DFT results

We ran TM on C10H8N2S (P-1) (at p = 4.5 GPa) and found that its direction-averaged hole mass m_h (harmonic mean) is 2.598 m_e.
We ran r²SCAN on Cu2In2S3Te (C2) and found that its direction-averaged hole mass m_h (harmonic mean) is 0.269 m_e.
When InGaAl3Sb5 (Cm) is calculated with GAM (remark: doubtful: the gap is so narrow that the bands may be inverted), the direction-averaged hole mass m_h (harmonic mean) is 0.057 m_e.
When MgIn2HfO6 (R-3) is calculated with GLLB-SC, the direction-averaged hole mass m_h (harmonic mean) is 1.979 m_e.